Computed values

rubidium sodium rhodium bromide Rb2NaRhBr6 in No. 164, neutral interstitial F atom (F_i), 30-atom host supercell; HSE06; calculated largest energy gap near the Fermi level: 1.571 eV; calculated energy gap between occupied and unoccupied states: 0.418 eV; net magnetic moment of the simulation cell (spin only): 1 μB; maximum spin magnetic moment on a single atom: 0.702 μB